First-principles data

1. CdGa2S4 (cadmium thiogallate) [Fd-3m]: PET-OMat-S (machine-learned potential) lowest q = 0 optical phonon frequency ν_opt (minus sign if imaginary) 67.01 1/cm